At the r²SCAN+rVV10 level, HfTa2O11P2F2 (Pc, #7) shows a rigidity modulus of 54 GPa and a Young's modulus of 118 GPa.